First-principles data

[DFT (PBEsol)] Pt7NiGe3Si5 (Pm), -1.2% biaxial strain in the (001) plane: lattice constant a = 5.498 Å, lattice constant b = 3.559 Å, lattice constant c = 12.17 Å, density = 12.43 g/cm³, mean distance to the nearest neighbour = 2.408 Å, shortest distance from Pt to its first shell of neighbours = 2.391 Å
[DFT-LDA] Li2HfMoO6 (R-3): lattice constant a = 5.052 Å, lattice constant c = 14.01 Å, density = 6.181 g/cm³, mean distance to the nearest neighbour = 1.926 Å
[PBE+U] Mn2Bi3Sb3O14 (R-3m): lattice constant a = 7.554 Å, lattice constant c = 17.98 Å
[DFT (PBE)] FeCoPtNi (Pmmm), +1.6% biaxial strain in the (001) plane: lattice constant a = 3.699 Å, lattice constant b = 3.714 Å, lattice constant c = 3.683 Å, density = 12.10 g/cm³, mean distance to the nearest neighbour = 2.610 Å, shortest distance from Pt to its first shell of neighbours = 2.610 Å